DFT (PBEsol) gives the band of the antisymmetric Si-N stretch of NH bonded to two Si (3 modes per cell) at the reacting site before the step N-H* + HfI4 → N-HfI3* + HI on β-Si3N4(0001) (NH2: 6.0 nm⁻², NH: 6.0 nm⁻²) (supercell cross-section 1.5 nm²) (remark: not checked against measurements; less sure, as it couples to atoms that were held; rough, from few k-points) an infrared intensity (per cell, summed over both in-plane directions) of 1200 km/mol.
DFT (PBEsol) predicts that the band of the symmetric N-C stretch of CH3 bonded to N (one mode per cell) at the reacting site before the step SiMe3* → SiMe2* + Me* (earlier: SiMe3(NMe2) dissociates at its bond to NMe2) on bare Ir(111) (1.0 nm² cell) (remark: not checked against measurements) has an infrared intensity (per cell, field normal to the surface) of 2.2 km/mol.
r2SCAN+rVV10 gives the band of the symmetric Ru-N stretch of N bonded to two C and two Ru (mixed with the motion of the slab's own bonds; one mode per cell) at the reacting site before the step NMe2* → NMe* + CH3* (earlier: NMe2 is adsorbed alone) on clean Ru(0001) surface (supercell cross-section 1.0 nm²) (remark: not checked against measurements) an infrared intensity (per cell, field normal to the surface) of 1.5 km/mol.
rev-vdW-DF2 predicts that the band of the bend of CH bonded to two C and Ir (mixed with the C-C stretch of CH bonded to two C and Ir; scissor of CH2 bonded to two C; the highest in wavenumber of 8 such; one mode per cell) at the reacting site after the step O-H* + Ir(EtCp)(cod) → O-Ir(cod)* + EtCpH (cod = 1,5-cyclooctadiene) on α-cristobalite SiO2(101) with a single-silanol density of 4.9 nm⁻² (supercell cross-section 1.6 nm²) (remark: not checked against measurements; the product may have lower forms) has an infrared intensity (per cell, field normal to the surface) of 0.1 km/mol.
r2SCAN+rVV10 predicts that the band of the Mo-N stretch of N bonded to two C and Mo (mixed with the skeletal bend at Mo bonded to three N and Si; symmetric N-C stretch of CH3 bonded to N; one mode per cell) at the reacting site after the step Si-H* + Mo(NtBu)2(NMe2)2 → Si-Mo(NtBu)2(NMe2)* + HNMe2 on H-terminated Si(100)-(2×1) (one H per dimer atom) (supercell cross-section 1.2 nm²) (remark: not checked against measurements; the product may have lower forms) has an infrared intensity (per cell, field normal to the surface) of 0.2 km/mol.
rev-vdW-DF2 predicts that the band of the bend of CH bonded to two C and Ru (the 2nd highest in wavenumber of 6 such; one mode per cell) at the reacting site after the step RuCp2 → Ru(C5H5)* + C5H5* on clean Rh(111) surface (supercell cross-section 1.0 nm²) (remark: not checked against measurements; the product may have lower forms) has an infrared intensity (per cell, field normal to the surface) of 0.0 km/mol.
r2SCAN+rVV10 predicts that the band of the free S-H stretch of hydrogen-bonded SH2 bonded to Zn (mixed with the S-H stretch of SH bonded to Zn; one mode per cell) on zinc-blende ZnS(110), with one H2S for each top Zn, a third of them split into SH and H (1.2 nm² cell) (remark: not checked against measurements) has an infrared intensity (per cell, field normal to the surface) of 0.0 km/mol.
r2SCAN+rVV10 gives the band of the scissor of NH2 bonded to two Mo (one mode per cell) at the reacting site before the step NH2* → NH* + H* (earlier: NH2 is adsorbed alone) on clean Mo(110) surface (supercell cross-section 1.1 nm²) (remark: not checked against measurements) an infrared intensity (per cell, field normal to the surface) of 32 km/mol.
r2SCAN+rVV10 predicts that the band of the bend of OH bonded to two Hf (the 3rd highest in wavenumber of 6 such; one mode per cell) at the reacting site after the step O-H* + TaCl5 → O-TaCl4* + HCl on hydroxylated monoclinic HfO2(-111), with 2.3 terminal OH and 2.3 bridging OH per nm² (1.3 nm² cell) (remark: not checked against measurements; the product may have lower forms) has an infrared intensity (per cell, field normal to the surface) of 14 km/mol.
rev-vdW-DF2 predicts that the band of the scissor of CH2 bonded to C and Ru (mixed with the C-C stretch of CH2 bonded to C and Ru; 2 modes per cell) at the reacting site after the step Ru(dmbd)(CO)3 → Ru(dmbd)(CO)2* + CO* (dmbd = 2,3-dimethylbutadiene) on bare Al(111) (1.1 nm² cell) (remark: not checked against measurements; the product may have lower forms) has an infrared intensity (per cell, field normal to the surface) of 0.6 km/mol.
rev-vdW-DF2 gives the band of the bend of OH bonded to Ga and W (the higher in wavenumber of 2 such; one mode per cell) at the reacting site before the step O-H* + O-WF5* → (O)2WF4* + HF (earlier: WF6 binds at O-H and loses F as HF) on amorphous InGaZnO4 with a surface OH density of 6.9 nm⁻² (supercell cross-section 1.2 nm²) (remark: not checked against measurements; one small patch, and a learned potential made the glass) an infrared intensity (per cell, field normal to the surface) of 15 km/mol.
rev-vdW-DF2 gives the band of the bend of OH bonded to three Y (the higher in wavenumber of 2 such; one mode per cell) at the reacting site after the step O-H* + MoO2Cl2 → O-MoO2Cl* + HCl on hydroxylated cubic bixbyite Y2O3(111) at a bridging OH coverage of 3.1 per nm² (supercell cross-section 1.9 nm²) (remark: not checked against measurements; the product may have lower forms) an infrared intensity (per cell, field normal to the surface) of 1.6 km/mol.